hexagonal SrPt$_3$Al$_2$ [P6/mmm], r²SCAN geometry
functional: r²SCAN + Boltzmann transport with a constant mean free path
remark: not checked against measurements
orbital contribution to the transverse MR ratio (3-axis avg., B·λ = 100 T·nm): 2.8 %
orbital contribution to the transverse MR ratio (3-axis avg., B·λ = 1000 T·nm): 62 %
longitudinal orbital magnetoresistance Δρ/ρ at Bℓ = 100 T nm, averaged over three axes: 1.4 %
longitudinal orbital magnetoresistance Δρ/ρ at Bℓ = 1000 T nm, averaged over three axes: 26 %

orthorhombic CuTe, relaxed using the r2SCAN functional, a the shortest axis and c the longest
functional: PBEsol + Boltzmann transport with a constant mean free path
remark: not checked against measurements; without dispersion, so weakly bound layers or chains may lie too far apart; the lattice has imaginary phonons at 295 K in one or more functionals
orbital contribution to the transverse MR ratio (3-axis avg., B·λ = 100 T·nm): 1.1 %
orbital contribution to the transverse MR ratio (3-axis avg., B·λ = 1000 T·nm): 36 %
longitudinal orbital magnetoresistance Δρ/ρ at Bℓ = 100 T nm, averaged over three axes: 0.88 %
longitudinal orbital magnetoresistance Δρ/ρ at Bℓ = 1000 T nm, averaged over three axes: 18 %

Ba2Cd3Bi4 [Cmce], r2SCAN structure, axes a < c < b
functional: r²SCAN + Boltzmann transport with a constant mean free path
remark: not checked against measurements; without dispersion, so weakly bound layers or chains may lie too far apart
orbital contribution to the transverse MR ratio (3-axis avg., B·λ = 100 T·nm): 3.8 %
orbital contribution to the transverse MR ratio (3-axis avg., B·λ = 1000 T·nm): 94 %
longitudinal orbital magnetoresistance Δρ/ρ at Bℓ = 100 T nm, averaged over three axes: 2.2 %
longitudinal orbital magnetoresistance Δρ/ρ at Bℓ = 1000 T nm, averaged over three axes: 35 %

Mo2N [I41/amd], r2SCAN structure
functional: r²SCAN + Boltzmann transport with a constant mean free path
remark: not checked against measurements; the lattice has imaginary phonons at 295 K in one or more functionals
orbital contribution to the transverse MR ratio (3-axis avg., B·λ = 100 T·nm): 1.5 %
orbital contribution to the transverse MR ratio (3-axis avg., B·λ = 1000 T·nm): 44 %
longitudinal orbital magnetoresistance Δρ/ρ at Bℓ = 100 T nm, averaged over three axes: 0.72 %
longitudinal orbital magnetoresistance Δρ/ρ at Bℓ = 1000 T nm, averaged over three axes: 20 %

Pd5HgAs [P4/mmm], r2SCAN structure
functional: r²SCAN with spin–orbit coupling + Boltzmann transport with a constant mean free path
remark: not checked against measurements
orbital contribution to the transverse MR ratio (3-axis avg., B·λ = 100 T·nm): 1.6 %
orbital contribution to the transverse MR ratio (3-axis avg., B·λ = 1000 T·nm): 43 %
longitudinal orbital magnetoresistance Δρ/ρ at Bℓ = 100 T nm, averaged over three axes: 0.67 %
longitudinal orbital magnetoresistance Δρ/ρ at Bℓ = 1000 T nm, averaged over three axes: 17 %

tetragonal LiPdH [P4/mmm], r²SCAN geometry
functional: PBEsol + Boltzmann transport with a constant mean free path
remark: not checked against measurements
orbital contribution to the transverse MR ratio (3-axis avg., B·λ = 100 T·nm): 0.18 %
orbital contribution to the transverse MR ratio (3-axis avg., B·λ = 1000 T·nm): 9.6 %
longitudinal orbital magnetoresistance Δρ/ρ at Bℓ = 100 T nm, averaged over three axes: 0.013 %
longitudinal orbital magnetoresistance Δρ/ρ at Bℓ = 1000 T nm, averaged over three axes: 0.75 %

tetragonal LaRhGe$_3$ [I4mm], r²SCAN geometry
functional: HSE06 + Boltzmann transport with a constant mean free path
remark: not checked against measurements
orbital contribution to the transverse MR ratio (3-axis avg., B·λ = 100 T·nm): 1.1 %
orbital contribution to the transverse MR ratio (3-axis avg., B·λ = 1000 T·nm): 34 %
longitudinal orbital magnetoresistance Δρ/ρ at Bℓ = 100 T nm, averaged over three axes: 0.53 %
longitudinal orbital magnetoresistance Δρ/ρ at Bℓ = 1000 T nm, averaged over three axes: 12 %

cubic Li$_2$PtSb [F-43m], r²SCAN geometry
functional: r²SCAN with spin–orbit coupling + Boltzmann transport with a constant mean free path
remark: not checked against measurements
orbital contribution to the transverse MR ratio (3-axis avg., B·λ = 100 T·nm): 0.47 %
orbital contribution to the transverse MR ratio (3-axis avg., B·λ = 1000 T·nm): 18 %
longitudinal orbital magnetoresistance Δρ/ρ at Bℓ = 100 T nm, averaged over three axes: 0.41 %
longitudinal orbital magnetoresistance Δρ/ρ at Bℓ = 1000 T nm, averaged over three axes: 12 %

tetragonal TaSiAs [P4/nmm], r²SCAN geometry
functional: r²SCAN + Boltzmann transport with a constant mean free path
remark: not checked against measurements
orbital contribution to the transverse MR ratio (3-axis avg., B·λ = 100 T·nm): 4.5 %
orbital contribution to the transverse MR ratio (3-axis avg., B·λ = 1000 T·nm): 110 %
longitudinal orbital magnetoresistance Δρ/ρ at Bℓ = 100 T nm, averaged over three axes: 2.0 %
longitudinal orbital magnetoresistance Δρ/ρ at Bℓ = 1000 T nm, averaged over three axes: 28 %

tetragonal LaNi$_2$Sn$_2$ [I4/mmm], r²SCAN geometry
functional: HSE06 + Boltzmann transport with a constant mean free path
remark: not checked against measurements
orbital contribution to the transverse MR ratio (3-axis avg., B·λ = 100 T·nm): 1.1 %
orbital contribution to the transverse MR ratio (3-axis avg., B·λ = 1000 T·nm): 19 %
longitudinal orbital magnetoresistance Δρ/ρ at Bℓ = 100 T nm, averaged over three axes: 0.44 %
longitudinal orbital magnetoresistance Δρ/ρ at Bℓ = 1000 T nm, averaged over three axes: 8.4 %

orthorhombic YCd$_3$ [Cmcm], crystal structure from r2SCAN, cell edges c, a, b in order of increasing length
functional: r²SCAN + Boltzmann transport with a constant mean free path
remark: not checked against measurements
orbital contribution to the transverse MR ratio (3-axis avg., B·λ = 100 T·nm): 2.1 %
orbital contribution to the transverse MR ratio (3-axis avg., B·λ = 1000 T·nm): 56 %
longitudinal orbital magnetoresistance Δρ/ρ at Bℓ = 100 T nm, averaged over three axes: 0.93 %
longitudinal orbital magnetoresistance Δρ/ρ at Bℓ = 1000 T nm, averaged over three axes: 17 %

HfIrSn [P-62m], r2SCAN structure
functional: HSE06 + Boltzmann transport with a constant mean free path
remark: not checked against measurements
orbital contribution to the transverse MR ratio (3-axis avg., B·λ = 100 T·nm): 0.75 %
orbital contribution to the transverse MR ratio (3-axis avg., B·λ = 1000 T·nm): 35 %
longitudinal orbital magnetoresistance Δρ/ρ at Bℓ = 100 T nm, averaged over three axes: 0.32 %
longitudinal orbital magnetoresistance Δρ/ρ at Bℓ = 1000 T nm, averaged over three axes: 7.9 %

monoclinic Rh$_2$Ga$_9$ [Pc], structure optimized with r2SCAN, axes chosen so that c > a > b
functional: PBEsol + Boltzmann transport with a constant mean free path
remark: not checked against measurements
orbital contribution to the transverse MR ratio (3-axis avg., B·λ = 100 T·nm): 3.6 %
orbital contribution to the transverse MR ratio (3-axis avg., B·λ = 1000 T·nm): 73 %
longitudinal orbital magnetoresistance Δρ/ρ at Bℓ = 100 T nm, averaged over three axes: 1.6 %
longitudinal orbital magnetoresistance Δρ/ρ at Bℓ = 1000 T nm, averaged over three axes: 27 %

Ti6O [P-31c], r2SCAN structure
functional: PBEsol + Boltzmann transport with a constant mean free path
remark: not checked against measurements
orbital contribution to the transverse MR ratio (3-axis avg., B·λ = 100 T·nm): 3.3 %
orbital contribution to the transverse MR ratio (3-axis avg., B·λ = 1000 T·nm): 59 %
longitudinal orbital magnetoresistance Δρ/ρ at Bℓ = 100 T nm, averaged over three axes: 1.8 %
longitudinal orbital magnetoresistance Δρ/ρ at Bℓ = 1000 T nm, averaged over three axes: 27 %

cubic CaIn [Pm-3m], r²SCAN geometry
functional: PBEsol + Boltzmann transport with a constant mean free path
remark: not checked against measurements; the lattice has imaginary phonons at 295 K in one or more functionals
orbital contribution to the transverse MR ratio (3-axis avg., B·λ = 100 T·nm): 1.5 %
orbital contribution to the transverse MR ratio (3-axis avg., B·λ = 1000 T·nm): 27 %
longitudinal orbital magnetoresistance Δρ/ρ at Bℓ = 100 T nm, averaged over three axes: 0.19 %
longitudinal orbital magnetoresistance Δρ/ρ at Bℓ = 1000 T nm, averaged over three axes: 2.6 %

cubic LaIn$_3$ [Pm-3m], r²SCAN geometry
functional: LAK + Boltzmann transport with a constant mean free path
remark: not checked against measurements
orbital contribution to the transverse MR ratio (3-axis avg., B·λ = 100 T·nm): 1.7 %
orbital contribution to the transverse MR ratio (3-axis avg., B·λ = 1000 T·nm): 39 %
longitudinal orbital magnetoresistance Δρ/ρ at Bℓ = 100 T nm, averaged over three axes: 1.3 %
longitudinal orbital magnetoresistance Δρ/ρ at Bℓ = 1000 T nm, averaged over three axes: 24 %